At the r2SCAN level, the (120) surface of ScAl7O12 (space group Pc) shows a surface energy of 1.79 J/m2.

At the r2SCAN+rVV10 level, tetragonal CuAlBr4 (copper(I) tetrabromoaluminate) (space group P-42c) shows a density of 4.08 g/cm³, an energy above competing phases of -13 meV/atom and a cohesive energy of 3.26 eV/atom.

At the r2SCAN+rVV10 level, monoclinic Sn3SrSe4 (space group Pm) shows a net moment of 0.00 μB/atom.

At the r2SCAN level, BaLaBiZnO6 (space group Pc) shows a density of 7.62 g/cm³, an energy above competing phases of 33 meV/atom and a cohesive energy of 4.93 eV/atom.

According to r2SCAN, the tetragonal Re4WNbTa4 (118) surface (space group I4/mmm) has a surface energy of 3.49 J/m2.

At the r2SCAN level, orthorhombic W4V5S (space group Cmcm) shows an energy of formation of -0.26 eV/atom.

According to r2SCAN, CaN8 (space group Im-3m) has a density of 1.47 g/cm³, an energy above competing phases of 39 meV/atom, a cohesive energy of 4.68 eV/atom and a states at Fermi level of 0.43 per eV per atom.

At the RPBE level, the tetragonal Pt6MgU (201) surface (space group P4/mmm) shows an adsorption energy of H by RPBE of -0.43 eV, an adsorption energy of S by RPBE of -1.55 eV and an adsorption energy of H less that of S by RPBE of 1.12 eV.

At the revTPSS level, ScAu2Al (space group Fm-3m) shows a volume of 17.3 Å³/atom.

According to r2SCAN, interstitial H in W4BeB4 (space group Cmcm) has a binding energy of one added H atom of -1.73 eV and a volume that one added H atom takes up of 2.7 Å³.

According to r2SCAN+rVV10, tetragonal ordered Na3Sb0.5P0.5 (space group I41/amd) has a theoretical band gap of 1.22 eV.

At the HSE06, as a correction to r2SCAN level, the tetragonal WTa3Sn2MgLiO16 (001) surface (space group P-421m) shows an ionisation energy by HSE06 of 7.67 eV and an electron affinity by HSE06 of 3.18 eV.

According to r2SCAN+D4, rhombohedral BiGeSe2I (space group R3m) has a volume of 29.8 Å³/atom.

At the HSE06 level, trigonal CeGeAsO6 (space group P312) (remark: the magnetic order is undecided) shows a net moment of 0.11 μB/atom.

At the r2SCAN level, Y2ScO4 (space group Cmc21) shows a net moment of 0.00 μB/atom.

At the r2SCAN level, the (10-10) surface of VAs (space group P63/mmc) shows an adsorption energy of NH2 by r2SCAN of -1.11 eV.